DFT results

r2SCAN+rVV10 run on TiAlTa₂C₄ in P2/m, No. 10, neutral Vac_Ta center (site 2 of 2), 32-atom cell, μ_i = μ_i(pure element) finished: formation energy = 7.22 eV
PET-OMat-S (machine-learned potential) run on AgHgSCl in Pmma, No. 51 finished: shear modulus (Hill average) = 5.88 GPa, Young's modulus (Hill average) = 16.33 GPa, highest zone-centre vibration of the computed cell = 332.3 cm⁻¹, Poisson's ratio (Hill average) = 0.388, longitudinal speed of sound in a polycrystal = 2.370 km/s, transverse speed of sound in a polycrystal = 1.013 km/s
r²SCAN run on Ti₄AgZn, (110) film, ≈8 Å thick, Ag → Cu substitution at the outermost Ag sites (remark: doubtful: the cells may be in different spin or electronic states, so their differences needn't come from the stated change) finished: work function = 3.90 eV
HSE06 run on TiCuAl6 in Cmmm, neutral Cu-on-Ti antisite, 32-atom cell finished: density of states within about 0.4 eV of the Fermi level = 0.299 states/eV per atom